{"compound": "bare Mo(110) substrate", "system": "ordered monolayer of the thiol C11H25NS (R-SH → RS* + ½ H2, R = 11-aminoundecyl)", "method": "r2SCAN+rVV10 on rev-vdW-DF2 geometries", "remark": "this kind of calculation missed its lab check", "packing density with the lowest energy per molecule (out of 3.58, 4.09 and 4.77) [molecules/nm²]": 3.58}
{"compound": "SrO-terminated tetragonal SrTiO3(001), initially clean, with 14.9 HCl nm⁻² adsorbed", "system": "removal of one surface atom as SrCl2(g), 1.21 nm² cell", "method": "RPBE//r2SCAN+rVV10", "remark": "not checked against measurements; a lower structure may exist; a rebuilt layer, which a real surface needn't reach; an upper bound", "removal energy (at the easiest site found, with any ligands taken from the surface) [eV]": 2.13}
{"compound": "PtSSe-on-SnS2 heterobilayer at a fractional upper-layer shift of 5/6 of the long unit-cell diagonal from the AbC CbA registry, PtSSe ordered S-Pt-Se bottom to top", "system": "sites lettered from the bottom, anions in capitals, strained to a common lattice, AbC AcB is at 1/3", "method": "r2SCAN+rVV10", "remark": "not checked against measurements", "energy relative to AbC AcB stacking [meV per unit cell]": 52.77, "interlayer spacing between the facing atomic planes [Å]": 3.410, "electrostatic potential step (vacuum above minus below) [mV]": 638.1}
{"compound": "monoclinic HfO2", "space_group": "P21/c", "system": "F atom occupying an O lattice site paired with a Sn atom occupying a Hf lattice site, charge 0, spin 1/2, on the O site with 3 Hf at a mean 2.08 Å, about C1 symmetry, nucleus: F with 2 Hf at 2.08 to 2.21 Å and 1 Sn at 2.34 Å, part of the defect, 2.34 Å from the atom with the most spin", "method": "HSE06 hybrid DFT", "remark": "this charge is never the stable one; in a test radical the isotropic part was over 25% off the all-electron value", "isotropic ¹⁹F hyperfine coupling a [MHz]": 523, "axial ¹⁹F hyperfine coupling b (A∥ = a + 2b) [MHz]": 56.8}
{"compound": "the gas-phase silylation MoI4 + SiH2Cl2 → Mo(SiHCl2)I3 + HI", "method": "ωB97X-D3(BJ)", "reaction entropy at 298 K and 1 bar [J/(mol K)]": -5.0, "zero-point contribution to the reaction enthalpy [kJ/mol]": -7.2}
{"compound": "YAl3N4", "space_group": "Cm", "system": "Er on Y's site, an ordered alloy", "method": "DD-RSH-CAM", "remark": "4f levels left out", "transition level above valence band (+1/0) [eV]": 1.13, "transition level below conduction band (+1/0) [eV]": 3.13}
{"compound": "reaction Ni(iPr-amd)2* + H* → Ni(iPr-amd)* + HiPr-amd* on Al-terminated Ni2Al3(10-11)", "system": "HiPr-amd: N,N'-diisopropylacetamidine, iPr-amd: N,N'-diisopropylacetamidinate", "method": "harmonic transition-state theory on r2SCAN+rVV10//rev-vdW-DF2", "remark": "the same calculation in rev-vdW-DF2 missed its lab check on barriers; the barrier may be far too high, as the path may not begin at the reactant's lowest pose", "log10 of the forward rate constant in s⁻¹ (200 °C, per site at unit coverages)": -5.8, "log10 of the forward rate constant in s⁻¹ (300 °C, per site at unit coverages)": -2.4, "log10 of the forward rate constant in s⁻¹ (400 °C, per site at unit coverages)": 0.0, "log10 of the backward rate constant in s⁻¹ (300 °C, per site at unit coverages)": -8.0}
{"compound": "amorphous SiO2 slab bearing 4.1 OH per square nanometer of surface", "system": "band of the rock of CH3 bonded to C (mixed with the C-C stretch of CH2 bonded to C and Si; wag of CH2 bonded to C and Si; one mode per cell) at the reacting site after the step O-H* + O-Si(nPr)Cl2* → (O)2Si(nPr)Cl* + HCl (earlier: Si(nPr)Cl3 binds at O-H and loses Cl as HCl), 1.5 nm² cell", "method": "r2SCAN+rVV10", "remark": "one small patch, and a learned potential made the glass; the product may have lower forms", "share of the named motion in the band [%]": 37}
{"compound": "Al8SbAs7", "space_group": "F-43m", "system": "W on Al's site, an ordered alloy, on the 16e site with 3 As + 1 Sb neighbours at a mean 2.49 Å", "method": "r2SCAN meta-GGA", "Bader charge of the W atom (defect charge +1) [e]": 0.88, "Bader charge of the W atom (defect charge 0) [e]": 0.77}
{"compound": "unsupported 6-cation-layer ZrO2 (100) slab cleaved from the cubic Fm-3m phase", "system": "with 2 H2O taken up on each face per 26 Å² cell", "method": "one-shot HSE06 on r2SCAN+rVV10 orbitals and geometries", "remark": "not checked against measurements", "energy of the crystal that it was cut from relative to the bulk monoclinic (P21/c) phase [meV per cation]": 174.4}
{"compound": "bare β-Ga2O3(010)", "system": "ordered monolayer of the phosphonic acid C8H19O3P (R-PO(OH)2 → RPO3H* + H*, R = octyl, H* on a surface anion), 4.37 molecules per nm², 3 per cell", "method": "optB88-vdW on rev-vdW-DF2 geometries", "remark": "not checked against measurements; the uncoated surface has a lower, rebuilt form; protons moved, so the layer isn't quite the equation's product", "reaction energy per molecule (from the uncoated surface and the gas, negative if favourable) [eV]": -4.21}
{"compound": "Ir(CH2CH)(C2H4)(acac)(a) → Ir(CH2CH)(C2H4)(a) + acac(a) on iridium(100)", "system": "acac: acetylacetonate", "method": "rev-vdW-DF2", "remark": "this method puts whole depositions too far uphill", "reaction energy (each species adsorbed separately) [eV]": -0.35}